At the harmonic transition-state theory on optB88-vdW//rev-vdW-DF2 level, SiH$_2$I$_2$(a) → SiH$_2$I(a) + I(a) on Si-terminated TaSi$_2$(10$\bar{1}$2) predosed to a coverage of 7.9 Br atoms/nm² (periodic surface cell of 1.53 square nanometres) (remark: the same calculation in rev-vdW-DF2 missed its lab check on clean surfaces' barriers; the surface itself rearranges; the layer rearranges into a higher form than its reference, and a lower one may exist; an adsorbed state may be short-lived; the layer has a lower arrangement that the search missed; may include a further rebuilding of the surface; only an estimate, as no saddle converged) shows a log10 of the reverse rate coefficient in s⁻¹ per surface site at 300 °C, for unit coverages of the reacting species of -3.7.

At the harmonic transition-state theory on RPBE//rev-vdW-DF2 level, the reaction Ir(CH2CHCHCH2)(Cp)* → Ir(CH2CHCHCH2)* + (Cp)* on Ir(100) (remark: no saddle was found on the path) shows a log10 of the reverse rate coefficient in s⁻¹ per surface site at 300 °C, for unit coverages of the reacting species of -19.7 and a common logarithm of the reaction probability per molecule striking the surface from the gas at 300 °C of -7.7.